DFT results

crystal & symmetry & case & method & remark & result \\
\hline
Cd1 Te3 Zn2 & P3m1 & -2% axial strain in the [1-100] direction & PET-MAD-S 1.6 (machine-learned potential) & - & strain-induced change in total energy 1.936 meV per atom; longitudinal stress in uniaxial tension (+) or compression (−) -1.025 GPa \\
Ge-III & - & +1.5% axial strain in the [110] direction & DFT (PBEsol) & - & strain-induced change in total energy 1.454 meV per atom; longitudinal stress in uniaxial tension (+) or compression (−) 1.520 GPa \\
ordered PdIn$_{0.5}$Al$_{1.5}$ & Fmm2 & (100) plane strained biaxially by -2% & MACE-MPA-0 (machine-learned potential) & - & strain-induced change in total energy 8.932 meV per atom; mean biaxial stress (tension positive) -4.244 GPa \\
Fe5Co2Pd2Ni & Amm2 & -1% uniaxial strain along [100] & EAM (force field) & doubtful: it relaxed to a cell whose proportions differ from the given one's by over 8% & strain-induced change in total energy 0.224 meV per atom; longitudinal stress in uniaxial tension (+) or compression (−) -0.597 GPa \\